DFT results

Q: What does DFT-r2SCAN give for a defect pair of yttrium incorporated on the hafnium sublattice and carbon incorporated on the oxygen sublattice in monoclinic HfO2 (in its lowest form at each charge) (remark: not checked against measurements)?
A: The relaxation volume (charge +3, Fermi level at the valence band top) is 6.7 Å³, the relaxation volume (charge +3, Fermi level at the conduction band bottom) is 9.3 Å³, the slope of the formation energy with tensile biaxial strain in the (001) plane (charge +3, Fermi level at the valence band top) is -225 meV/% and the slope of the formation energy with tensile strain under uniaxial stress along [100] (charge +3, Fermi level at the valence band top) is 0 meV/%.

Q: What does DFT-HSE06 give for a defect pair of lithium incorporated on the aluminum sublattice and gallium incorporated on the aluminum sublattice in wurtzite AlN in P63mc, No. 186 (charge -1, spin 1/2, about Cs symmetry, nucleus: N with 3 Al at 1.88 to 1.89 Å and 1 Ga at 1.97 Å, 2.97 Å from the atom with the most spin)?
A: The principal ¹⁴N hyperfine value (smallest in size) is 0.95 MHz, the principal ¹⁴N hyperfine value (middle in size) is 1.01 MHz, the principal ¹⁴N hyperfine value (largest in size) is 8.41 MHz and the core-polarization part of the isotropic ¹⁴N hyperfine coupling is -2.33 MHz.

Task: estimate the HSE06-D3(BJ)//r2SCAN+rVV10 result for the reaction NiH2* → Ni vacancy + NiH2(g) at a top Ni atom (originally bonded to 5 F) on (110) NiF2 surface (1.20 nm² cell) (remark: not checked against measurements; another spin state is close in energy).
Answer: desorption energy of the etch product 4.71 eV

Q: What does r2SCAN+rVV10 with HSE06 band edges give for germanium incorporated on the antimony sublattice in ordered AlSb0.5As0.5 in P-4m2, No. 115 (an ordered alloy, in the growth that favours it most, with chemical potentials relative to the elements of 0 eV for Ge and -0.48 eV for Sb) (remark: the defect may not keep this charge in a larger cell; not checked against measurements)?
A: The formation energy with Fermi level at valence band top (charge +1) is 1.25 eV.